According to rev-vdW-DF2, the V_{La}^{0} defect in LaSnSe (P4/nmm) (24-atom supercell, elemental reference states) (remark: doubtful: it includes the strain energy of another functional's geometry) has a formation energy of 5.03 eV.